Simulation summary

Compound & Symmetry & Case & Method & Result \\
\hline
cubic GaP & - & under uniaxial strain of -1% in the [110] direction & GFN1-xTB (tight binding) & energy difference ΔE with respect to the unstrained lattice 0.720 meV/atom; applied uniaxial stress (σ > 0 for tension) -1.048 GPa \\
Ga₃NPAs & P3m1, #156 & biaxially strained by +1.2% in the (112̄0) plane & PET-OMAD-S (machine-learned potential) & energy difference ΔE with respect to the unstrained lattice 2.661 meV/atom; mean in-plane stress (negative in compression) 1.937 GPa \\